We ran r²SCAN on the neutral Sn self-interstitial in La5Ir2Sn [Fmmm] (supercell size: 32 atoms) and found that its displacement d_max of the most displaced host atom is 2.531 Å.
When a neutral Al-on-Nb antisite defect (15-fold site) in Nb3AlC [Cmcm] (supercell size: 30 atoms) is calculated with r²SCAN, the displacement d_max of the most displaced host atom is 0.105 Å.
When a neutral H interstitial in MnCr2GeS6 [R3] (30-atom cell) is calculated with r²SCAN, the displacement d_max of the most displaced host atom is 0.313 Å.
We ran r²SCAN on the neutral Ag self-interstitial in AgBiW2O8 [C2/m] (supercell size: 24 atoms) and found that its displacement d_max of the most displaced host atom is 0.693 Å.
We ran r²SCAN on neutral interstitial F in Ca2AsI [R-3m] (supercell size: 28 atoms) and found that its displacement d_max of the most displaced host atom is 0.554 Å.
We ran r²SCAN on a neutral vanadium vacancy in ZrV4Mo [F-43m] (supercell size: 24 atoms) and found that its displacement d_max of the most displaced host atom is 0.176 Å.
When a neutral O interstitial in Ti3S5Te [P3m1] (36-atom cell) is calculated with r²SCAN+D3(BJ), the displacement d_max of the most displaced host atom is 0.856 Å.
When a neutral O interstitial in HfZr2C2N [P3m1] (24-atom cell) is calculated with r²SCAN, the displacement d_max of the most displaced host atom is 0.282 Å.
When the neutral Hf self-interstitial in MgHfNi2Bi2 [Fdd2] (supercell size: 24 atoms) is calculated with r²SCAN, the displacement d_max of the most displaced host atom is 0.239 Å.
When neutral interstitial O in CsCl2 [P-1] (supercell size: 30 atoms) is calculated with PBEsol, the displacement d_max of the most displaced host atom is 0.689 Å.
We ran r²SCAN on neutral interstitial O in KTl [Cmce] (supercell size: 24 atoms) and found that its displacement d_max of the most displaced host atom is 0.871 Å.
When neutral interstitial N in hP16-WB3 (supercell size: 48 atoms) is calculated with r²SCAN, the displacement d_max of the most displaced host atom is 0.283 Å.